CdInSbS in R3m, #160
functional: r²SCAN+rVV10
rms vibrational amplitude of cadmium along a single axis at T = 0 K: 0.048 Å
rms vibrational amplitude of indium along a single axis at T = 0 K: 0.044 Å
rms vibrational amplitude of antimony along a single axis at T = 0 K: 0.041 Å
rms vibrational amplitude of sulfur along a single axis at T = 0 K: 0.055 Å

TiCuSi in Pnma, #62
functional: r2SCAN
rms vibrational amplitude of titanium along a single axis at T = 0 K: 0.041 Å
rms vibrational amplitude of copper along a single axis at T = 0 K: 0.041 Å
rms vibrational amplitude of silicon along a single axis at T = 0 K: 0.046 Å

anti-CdI2-type dititanium oxide
functional: r2SCAN
rms vibrational amplitude of titanium along a single axis at T = 0 K: 0.039 Å
rms vibrational amplitude of oxygen along a single axis at T = 0 K: 0.052 Å

Sr3Al2TiO9 in P-3m1
functional: r2SCAN
rms vibrational amplitude of strontium along a single axis at T = 0 K: 0.039 Å
rms vibrational amplitude of aluminum along a single axis at T = 0 K: 0.044 Å
rms vibrational amplitude of titanium along a single axis at T = 0 K: 0.041 Å
rms vibrational amplitude of oxygen along a single axis at T = 0 K: 0.057 Å

Na5Hf2F13 in C2/m
functional: r2SCAN
rms vibrational amplitude of sodium along a single axis at T = 0 K: 0.067 Å
rms vibrational amplitude of hafnium along a single axis at T = 0 K: 0.031 Å
rms vibrational amplitude of fluorine along a single axis at T = 0 K: 0.066 Å

LaNiSb in F-43m, #216
functional: r2SCAN
rms vibrational amplitude of lanthanum along a single axis at T = 0 K: 0.034 Å
rms vibrational amplitude of nickel along a single axis at T = 0 K: 0.056 Å
rms vibrational amplitude of antimony along a single axis at T = 0 K: 0.036 Å

Mn2CoGe in Imm2
functional: r2SCAN
rms vibrational amplitude of manganese along a single axis at T = 0 K: 0.043 Å
rms vibrational amplitude of cobalt along a single axis at T = 0 K: 0.044 Å
rms vibrational amplitude of germanium along a single axis at T = 0 K: 0.041 Å

CoCrS3 in P2_1/m, #11
functional: r2SCAN
rms vibrational amplitude of cobalt along a single axis at T = 0 K: 0.037 Å
rms vibrational amplitude of chromium along a single axis at T = 0 K: 0.043 Å
rms vibrational amplitude of sulfur along a single axis at T = 0 K: 0.047 Å